First-principles data

Task: estimate the PET-OMAD-S+D3(BJ) (machine-learned potential) result for GeSiC2 [P-6m2] (uniaxial strain ε = +1.5% along [1-100]).
Answer: directionally averaged lattice thermal conductivity κL at 300 K 39.58 W/m-K, basal-plane (⊥ c) lattice thermal conductivity at T = 300 K 58.36 W/m-K, κph ∥ c at 300 K 2.029 W/m-K and direction-averaged lattice contribution to the thermal conductivity at 300 K with every element isotopically pure 41.77 W/m-K

Task: estimate the evGW0@r²SCAN result for Ga2TeS [P-3m1] (strained +2.25% in shear between [1-100] and [0001]).
Answer: calculated band-gap energy 1.9 eV

Task: estimate the r²SCAN+SOC result for TaRhPtPd [I-4m2].
Answer: formation energy -0.6 eV/atom

Q: What does PET-OMat-S (machine-learned potential) give for RuIrO4 [Cmmm]?
A: The average volume per atom is 11 Å³/atom.

Task: estimate the LDA result for diyttrium carbide electride [R-3m].
Answer: electronic density of states near the Fermi level (within about 0.2 eV) 0.939 states/eV per atom and average electron speed at the Fermi level 2.348 10⁵ m/s

Task: estimate the PBEsol result for RuAgCu2 [Pmm2].
Answer: formation energy 0.4 eV/atom

Q: What does BLYP give for PtCu [P4mm]?
A: The formation energy is -0.1 eV/atom.

Task: estimate the PBEsol result for Ni5Al2 [R-3m].
Answer: lowest zone-centre optic mode frequency (negative when imaginary) 130.0 cm⁻¹

Task: estimate the r2SCAN result for Sc2InO [R-3m].
Answer: crystal density 5.467 g/cm^3, nearest-neighbor distance averaged over all atoms 2.442 Å, lattice parameter a 3.276 Å, unit cell dimension c 21.64 Å and average nearest-neighbor distance at the 6-coordinate O site 2.232 Å

Task: estimate the HSE06 result for Ag3Co [I4/mmm] (remark: not the ground state).
Answer: electronic density of states near the Fermi level (within about 0.2 eV) 0.254 states/eV per atom, spin polarization near the Fermi level -6.32 % and largest on-site spin moment 2.066 μB

Task: estimate the PBEsol result for L10 NiFe [P4/mmm] (+1% biaxial strain in the (110) plane).
Answer: calculated band-gap energy 0.0 eV

Task: estimate the r²SCAN+SOC result for Cu3BiS4 [I-42m].
Answer: formation energy -0.3 eV/atom

Q: What does PBEsol give for NbPtAl2 [P4/mmm] (+0.75% uniaxial strain along [001]) (remark: without LO-TO splitting)?
A: The highest optical phonon frequency at Γ is 341 cm⁻¹.

Task: estimate the LDA result for Hf2PdPt3 [P4mm] (remark: doubtful: it includes the strain energy of another functional's geometry).
Answer: formation energy -1.0 eV/atom

Task: estimate the r²SCAN+D3(BJ) result for Al2PAs [R3m] (remark: doubtful: it includes the strain energy of another functional's geometry).
Answer: formation energy -0.7 eV/atom

Q: What does PBEsol give for Al4NP2Sb [P-4m2] (+1.6% biaxial strain parallel to (110))?
A: The average volume per atom is 19 Å³/atom.

Q: What does PBEsol give for NaLi2WO3F3 [R3]?
A: The aggregate shear-wave velocity VS is 2.537 km s⁻¹ and the θD from the mean sound velocity is 374.2 K.

Task: estimate the PBEsol result for Ba2SrCl6 [P-62m] (strained +4.5% in shear between [1-100] and [0001]) (remark: without LO-TO splitting).
Answer: highest optical phonon frequency at Γ 228 cm⁻¹

Q: What does r²SCAN+D3(BJ) give for NaAg2ScCl6 [R-3] (uniaxial strain ε = +1% along [1-100])?
A: The mean high-frequency relative permittivity is 3.435 and the static refractive index n(0) averaged over directions is 1.853.

Q: What does PBEsol give for Mg2PbSnSe4 [P2/m] (remark: doubtful)?
A: The electron band mass is 0.23 mₑ.

Q: What does v2-sregTM give for Hf3ZrPd2 [P4mm]?
A: The calculated band-gap energy is 0.0 eV.

Task: estimate the r2SCAN result for Al2AsSbO8 [Cmmm].
Answer: average volume per atom 10 Å³/atom

Q: What does PET-OMAD-S (machine-learned potential) give for TaNbCu3Ag3 [P4mm]?
A: The average volume per atom is 15 Å³/atom.

Q: What does r2SCAN give for KIrSe2 [R3m]?
A: The average volume per atom is 23 Å³/atom.